DFT results

Compound; Space group; System; Method; Result
MgSiO3; Pbcn; (001) surface; r²SCAN; surface energy σ 1.29 J m⁻²
LuInO3; Ibca; temperature: 300; r²SCAN; lattice thermal conductivity along the c axis at 300 K (BTE, r2SCAN) 9.72 W/mK